α-cristobalite SiO2(101) with 4.9 single silanols per nm², RuO4 adsorbed, 1.63 nm² cell, gas at 10 Pa / transition-state theory on HSE06-D3(BJ)//r²SCAN+rVV10 (remark: not checked against measurements) / log10 of the equilibrium fractional coverage of the molecular (non-dissociated) precursor state at 250 °C, ignoring its reactions -7.4